DFT results

* NaCePdSe3 in P21/m: r2SCAN+rVV10 nearest-neighbour Pd–Se distance 2.46 angstrom, nearest-neighbour Ce–Se distance 2.82 angstrom, nearest-neighbour Na–Se distance 3.05 angstrom